HSE06 ΔSCF on r2SCAN+rVV10 geometries predicts that an F atom (bonded to Ta, and to Hf of the surface; F-Ta 2.05 Å, F-surface Hf 2.13 Å) of intact adsorbed TaF5 on hydroxylated monoclinic HfO2(-111), with 2.3 terminal OH and 2.3 bridging OH per nm² (coverage 0.76 per nm²) (remark: its lab check passed, but had no case like this; partly dissociated, with a bond stretched by over 18%; a bond of the surface opens) has a core-level F 1s binding energy (from the vacuum level of the adsorbate-free surface, calibrated to one measured line) of 690.80 eV.
PBEsol ΔSCF on r2SCAN+rVV10 geometries gives an F atom (bonded to 3 Pd of the surface) of the adsorbed product of the step WF6 → WF5* + F* on uncovered (111) face of palladium (adsorption density 0.95 nm⁻²) (remark: its lab check passed, but had no case like this; the product may have lower forms) a core-level F 1s binding energy (from the Fermi level, calibrated to one measured line) of 682.11 eV.
r2SCAN ΔSCF on r2SCAN+rVV10 geometries gives an F atom (bonded to 2 La of the surface) of reacted SF6 (split into F4S (on La) and 2 × F (on La)) on bare h-La$_2$O$_3$(0001) (adsorption density 0.83 nm⁻²) (remark: its lab check passed, but had no case like this; other products may be lower; a little less sure, as it converged slowly) a core-level F 1s binding energy (from the vacuum level of the adsorbate-free surface, calibrated to one measured line) of 688.64 eV.
r2SCAN ΔSCF on HSE06 geometries gives an added F atom (bonded to 1 Si at 1.59 Å; 2.1 Å into the amorphous SiO2 from the interface) at a Si dangling bond (backed by two O and one Si) with added F (charge 0; 1.7 Å into the amorphous SiO2 from the interface) in a stack of SiO$_2$/strained-Si$_{0.75}$Ge$_{0.25}$(110) (in-plane lattice constant of Si) (remark: atoms' shifts narrowly missed their lab check; one small model of the interface) a core-level F 1s binding energy (from the valence band maximum of Si0.75Ge0.25, calibrated to one measured line) of 686.07 eV.
PBEsol ΔSCF on r2SCAN+rVV10 geometries gives an F atom (bonded to 2 Zr of the surface) of the adsorbed product of the step WF5* → WF4* + F* (earlier: WF6 dissociates at its bond to F) on bare m-ZrO$_2$($\bar{1}$11) surface (adsorption density 0.75 nm⁻²) (remark: its lab check passed, but had no case like this; the product may have lower forms) a core-level F 1s binding energy (from the vacuum level of the adsorbate-free surface, calibrated to one measured line) of 690.04 eV.
HSE06 ΔSCF on r2SCAN+rVV10 geometries gives an F atom (in ClF2; bonded to Cl) of reacted ClF3 (split into ClF2 (on O and Zn) and F (on Zn)) on clean wurtzite ZnO(10$\bar{1}$0) (adsorption density 0.75 nm⁻²) (remark: its lab check passed, but had no case like this; other products may be lower; less sure, as electrons probably drifted into a level that the hole pulls down) a core-level F 1s binding energy (from the vacuum level of the adsorbate-free surface, calibrated to one measured line) of 690.42 eV.
PBEsol ΔSCF on r2SCAN+rVV10 geometries predicts that an F atom (bonded to Cl; accepting an H bond from N; one of 3 alike) of intact adsorbed ClF3 on Si(100)(2×1) with 0.5 ML NH$_2$ and 0.5 ML H paired on each dimer, with NH$_2$ confined to one side of the row (adsorption density 0.85 nm⁻²) (remark: at best metastable, as a reacted form is lower; less sure, as electrons probably drifted into a level that the hole pulls down) has a core-level F 1s binding energy (from the vacuum level of the adsorbate-free surface, calibrated to one measured line) of 688.24 eV.
PBEsol ΔSCF on r2SCAN+rVV10 geometries gives an F atom (bonded to W; accepting 2 H bonds from O) of intact adsorbed WF6 on Si$_3$N$_4$(0001) (β phase, OH: 6.0 nm⁻², NH: 6.0 nm⁻²) (adsorption density 0.67 nm⁻²) (remark: its lab check passed, but had no case like this; the surface is metastable, as it has a lower form; a bond of the surface opens) a core-level F 1s binding energy (from the vacuum level of the adsorbate-free surface, calibrated to one measured line) of 690.31 eV.
HSE06 ΔSCF on r2SCAN+rVV10 geometries gives an F atom (bonded to Ge of the surface) of reacted NF3 (split into F2N (on Ge) and F (on Ge)) on Ge(100)(2×1) with 0.5 ML OH and 0.5 ML H paired on each dimer, with OH confined to one side of the row (adsorption density 0.78 nm⁻²) (remark: other products may be lower) a core-level F 1s binding energy (from the vacuum level of the adsorbate-free surface, calibrated to one measured line) of 689.00 eV.
HSE06 ΔSCF predicts that an added F atom (bonded to 1 C at 1.43 Å; 0.5 Å into the amorphous SiO2 from the interface at the C face (000-1) of 4H-SiC) at a C dangling bond (backed by three Si) with added F (charge 0; 0.2 Å into the 4H-SiC from the interface at the C face (000-1) of 4H-SiC) in a stack of nitrided SiO$_2$ layer on the basal faces of 4H-SiC (remark: atoms' shifts narrowly missed their lab check; one small model of the interface) has a core-level F 1s binding energy (from the valence band maximum of 4H-SiC, calibrated to one measured line) of 684.29 eV.
HSE06 ΔSCF on r2SCAN+rVV10 geometries gives a surface F atom (bonded to Al, and to In of the adsorbate; 0.1 Å below the adsorbate-free surface's top heavy atom; one of 2 alike) beside reacted InMe3 (split into C2H6In (on Al and F) and CH3 (on Al)) on partially F-terminated AlN(0001) (three F to every four top Al atoms) (adsorption density 1.00 nm⁻²) (remark: its lab check passed, but had no case like this; the slab has an unscreened polarization field; the slab's own field lowers the top's lines by roughly 0.55 eV against the substrate's; other products may be lower) a core-level F 1s binding energy (from the vacuum level of the adsorbate-free surface, calibrated to one measured line) of 691.79 eV.
PBEsol ΔSCF on r2SCAN+rVV10 geometries predicts that an F atom (in F4Mo; bonded to Mo; F-Mo 1.91 Å) of reacted MoF6 (split into F4MoO (with O from the slab, on O and Ti) and 2 × F (on Ti)) on bare (110)-oriented surface of rutile-structured TiO$_2$ (adsorption density 0.87 nm⁻²) (remark: its lab check passed, but had no case like this; other products may be lower) has a core-level F 1s binding energy (from the vacuum level of the adsorbate-free surface, calibrated to one measured line) of 689.00 eV.
r2SCAN ΔSCF on r2SCAN+rVV10 geometries gives an F atom (bonded to Cu of the surface; one of 2 alike) of reacted NF3 (split into NO (with O from the slab, with no bond to the surface) and 3 × F (on Cu)) on clean (111) surface of Cu$_2$O (adsorption density 0.81 nm⁻²) (remark: its lab check passed, but had no case like this; another termination may be more stable; the surface is metastable, as it has a lower form; includes a rearrangement of the slab; other products may be lower; less sure, as electrons probably drifted into a level that the hole pulls down) a core-level F 1s binding energy (from the vacuum level of the adsorbate-free surface, calibrated to one measured line) of 687.82 eV.